Q: What does PET-MAD-S 1.6 (machine-learned potential) give for a neutral Po vacancy in La₄PoTe₃ [Pm3̄m, cubic] (32-atom cell, chemical potentials of the pure elements)?
A: The formation energy is 3.11 eV.